Compound	Symmetry	Case	Theory	Result
Ni4AgS8	F-43m	(001) surface, 9.6 Å film	r2SCAN	average nearest-neighbor distance 2.244 angstrom; slab thickness between the outermost nuclei 7.634 angstrom; minimum distance between any two atoms 2.203 angstrom
Y2Pt2GaSn2	#1	-	r2SCAN	cell volume per atom 21.2 Å^3/atom
Ba3LaFe2O9	P-3m1	neutral Ba vacancy (9-fold site), 30-atom cell	PBEsol+DMFT	maximum PM-phase persistent d-shell moment 2.994 Bohr magnetons; largest instantaneous d-shell magnetic moment 3.244 Bohr magnetons
CdHg2Te3	#9	(0 1 0) slab, t_film = 20.7 Å	PBEsol	calculated smallest direct gap 0.288 eV
CaTi2O4	#63	Sb dopant on a Ti site (SbTi), 1-in-12 replacement	vdW-DF-cx	density of electronic states g(E) within roughly 0.4 eV on either side of the Fermi level 0.393 states/eV per atom
VCdI4	#12	-	v2-sregTM	largest local magnetic moment (spin contribution) 2.590 Bohr magnetons
CaPS3	R-3	sheet, 2 layers	r2SCAN+D3(BJ)	cleavage energy Ecl 0.26 J m⁻²
RbTlIn2I4	#10	Hg dopant on a Tl site (HgTl), 1-in-4 replacement	HSE06	calculated maximum bandgap in the neighbourhood of the Fermi energy 1.994 eV; calculated occupied-unoccupied gap 0.000 eV